With PBE, we obtain for cubic Pt (Fm-3m) (at 8 GPa) a DOS within ~0.2 eV of E_F of 1.762 states/eV per atom and a ⟨v_F⟩ of 4.340 10⁵ m/s.